Simulation summary

rVV10 run on monoclinic ordered W₀.₅Mo₀.₅Se₂ in Cm, #8, at 2 GPa finished: volume = 20.5 Å³ per atom
HSEsol run on tetragonal Cs₂KMoBr₄F₂ in I4/mmm, #139 (remark: doubtful: the cell and its end members may not have kept one structure) finished: energy of mixing from Cs2KMoBr6 and Cs2KMoF6 in the Fm-3m structure = 18.19 meV/atom
PET-OMat-S (machine-learned potential) run on rhombohedral BaSnTe₂ in R3̄m, #166 (remark: without LO-TO splitting) finished: top optical phonon = 109 cm⁻¹
HISS run on trigonal PdPtSb₂ in P3̄m1, #164 finished: volume = 20.3 Å³ per atom